Computed values

compound & system & functional & C-H separation at the saddle point for the dissociating bond [Å] & magnitude of the TS imaginary frequency with the slab atoms held fixed [cm^-1] & Bader charge on the adsorbate in the transition state (net) [e] & ZPE correction to Ea,fwd [eV] \\
\hline
reaction Ru(C2H5)Cp(CO)2* → Ru(cyclo[CCHCHCHCH])(C2H5)(CO)2* + H* on Ru(0001) precovered with 3.1 C2H5 per nm² & 1.59 nm² cell & rev-vdW-DF2 & 1.46 & 705 & -1.29 & -0.18 \\